YPdAl in Pnma, no. 62, N<sub>i</sub> (q = 0) center, 24-atom cell, from the pure elements by TM (remark: doubtful: it includes the strain energy of another functional's geometry) -> formation energy -1.10 eV
LaAg<sub>5</sub> in F-43m, no. 216, V<sub>Ag</sub> (q = 0) center (6-fold site), 24-atom cell, La-rich by MACE-MPA-0 (machine-learned potential) -> formation energy 0.40 eV
ScPtNiSn in F-43m, no. 216, Ni<sub>Sn</sub> (q = 0) center, 32-atom cell, from the pure elements by MACE-MPA-0 (machine-learned potential) -> formation energy 0.82 eV
La<sub>2</sub>PdZn<sub>4</sub>Ga<sub>3</sub> in P-4m2, no. 115, Ga<sub>La</sub> (q = 0) center, 30-atom cell, from the pure elements by rev-vdW-DF2 (remark: doubtful: it includes the strain energy of another functional's geometry) -> formation energy 3.30 eV
Zr<sub>2</sub>CoNi<sub>9</sub> in P4/mmm, no. 123, V<sub>Zr</sub> (q = 0) center, 48-atom cell, from the pure elements by BEEF-vdW (remark: doubtful: it includes the strain energy of another functional's geometry) -> formation energy 2.90 eV
InGa<sub>3</sub>Al<sub>3</sub>N<sub>7</sub> in R3m, no. 160, V<sub>N</sub> (q = 0) center (site 2 of 7), 42-atom cell, from the pure elements by r²SCAN -> formation energy 3.44 eV
La<sub>2</sub>PtSe in P6<sub>3</sub>/mmc, no. 194, V<sub>Se</sub> (q = 0) center, 32-atom cell, from the pure elements by rev-vdW-DF2 (remark: doubtful: it includes the strain energy of another functional's geometry) -> formation energy 4.34 eV
Co<sub>2</sub>Mn<sub>3</sub>O<sub>8</sub> in C2/m, no. 12, V<sub>Mn</sub> (q = 0) center (site 1 of 2), 26-atom cell, from the pure elements by r2SCAN+rVV10 (remark: doubtful: it includes the strain energy of another functional's geometry) -> formation energy 5.88 eV